CuNiRhZr (Pmmm) by r²SCAN => atomic volume 14.0 Å^3/atom